Q: What does DFT-r2SCAN give for an Ag-on-Cu substitution in Cu2 Mg1 Pd9 (space group P4/mmm, tetragonal) (1 out of 8)?
A: The energy of substitution is 0.2 eV.

Task: estimate the DFT-HSE06 result for A15 Mo3Al (space group Pm-3n, cubic).
Answer: density of states within about 0.4 eV of the Fermi energy 0.372 states/eV per atom

Task: estimate the DFT-r2SCAN result for a (010) slab of Fe1 Ir4 Rh3 (space group C2/m, monoclinic) (thickness t = 6.7 Å).
Answer: average nearest-neighbor distance 2.572 angstrom, geometric slab thickness excluding atomic radii 5.192 angstrom and minimum atomic pair distance r_min 2.543 angstrom

Task: estimate the DFT-r2SCAN result for the (110) surface of CoV (space group Pm-3m) (10.1 Å film) (remark: doubtful).
Answer: work function Φ 4.4 eV

Task: estimate the HISS result for a (110) slab of half-Heusler VRuSb (thickness t = 12.7 Å).
Answer: calculated direct band gap 1.134 eV

Task: estimate the r²SCAN+rVV10 result for a S-on-Se substitution in P2 Se1 (space group P2_1/m, monoclinic) (1 out of 8).
Answer: calculated widest gap in the density of states around E_F 0.347 eV and calculated electronic gap between occupied and empty levels 0.347 eV

Q: What does DFT-HSE06 give for a (100) slab of As1 Ca1 N1 Ni1 (space group P4/nmm, tetragonal) (thickness t = 7.3 Å) (remark: doubtful: it includes the strain energy of another functional's geometry)?
A: The specific surface energy is 1.1 J/m2.

Q: What does DFT-PBEsol give for a (100) slab of Al1 Ca1 Pd1 Si2 (space group I-4m2, tetragonal) (thickness t = 8.1 Å)?
A: The specific surface energy is 1.3 J/m2.

Task: estimate the DFT-HSE06 result for a Te-on-S substitution in S1 Sb1 Sc2 (space group R-3m, rhombohedral) (1 out of 7).
Answer: density of states within about 0.4 eV of the Fermi energy 0.351 states/eV per atom

Task: estimate the r²SCAN+rVV10 result for a (111) slab of I6 Rb2 Ru1 (space group Fm-3m, cubic) (thickness t = 19.1 Å).
Answer: work function Φ 5.5 eV

Task: estimate the DFT-r2SCAN result for a Si-on-C substitution (site 2 of 2) in C1 Nb1 Ti1 (space group R3m, rhombohedral) (1 out of 8).
Answer: energy of substitution 3.1 eV

Q: What does TASK give for Ta3Ru (space group Fm-3m)?
A: The calculated energy gap is 0.0 eV.

Task: estimate the PBEsol+DMFT result for Ba1 La1 O6 Ti2 (space group P4/mmm, tetragonal).
Answer: maximum PM-phase persistent d-shell moment 0.194 μB and maximum short-time (τ = 0) d-shell moment 1.258 μB

Task: estimate the DFT-r2SCAN result for a Co-on-vanadium substitution in mcbirneyite (Cu3V2O8) (1 out of 4) (remark: doubtful: the cells may be in different spin or electronic states, so their differences needn't come from the stated change).
Answer: spin polarisation of the electronic states near the Fermi level 19.72 % and total magnetic moment per cell 7.888 μB

Task: estimate the HSEsol result for Ge2 Hg1 S2 (space group R-3m, rhombohedral).
Answer: calculated direct band gap 0.992 eV

Q: What does DFT-HSE06 give for a neutral As monovacancy (8-fold site) in As3 Be4 K1 (space group P4/mmm, tetragonal) (32 atoms/cell)?
A: The calculated electronic gap between occupied and empty levels is 0.000 eV and the maximum local spin moment is 0.039 μB.

Q: What does PET-MAD-S 1.6 (machine-learned potential) give for a neutral Zr vacancy (15-fold site) in Zr3PtN (space group Cmcm) (30-atom cell, from the pure elements)?
A: The E_form is 3.5 eV.

Q: What does DFT (LDA) give for Pb2SeTe (space group I41/amd) (remark: doubtful: it includes the strain energy of another functional's geometry)?
A: The formation energy is -0.4 eV/atom.

Q: What does HSE12s give for an atomically thin sheet of Cl6 Hf1 Li2?
A: The E_vac − E_VBM is 9.3 eV.

Q: What does DFT-PBEsol give for a K-on-Ca substitution in Ca1 P2 Ru2 (space group I4/mmm, tetragonal) (1 out of 5)?
A: The density of states within about 0.4 eV of the Fermi energy is 0.321 states/eV per atom.

Task: estimate the DFT-HSE06 result for a (010) slab of Au1 Cl4 K5 (space group C2/m, monoclinic) (thickness t = 6.7 Å).
Answer: specific surface energy 0.2 J/m2

Q: What does DFT-HSE06 give for a (10-10) slab of Co2 Ru1 Sc3 Sn3 (space group P-62m, hexagonal) (thickness t = 19.2 Å) (remark: doubtful)?
A: The work function Φ is 4.1 eV.

Q: What does DFT-r2SCAN give for a (10-10) slab of Ge1 Sb2 Zr6 (space group P-62m, hexagonal) (thickness t = 19.5 Å)?
A: The specific surface energy is 1.6 J/m2.

Q: What does DFT (LDA) give for neutral interstitial Sn in Si4 Sn3 (space group C2/m, monoclinic) (42-atom host supercell, Si-rich regime) (remark: doubtful: it includes the strain energy of another functional's geometry)?
A: The E_form is 2.3 eV.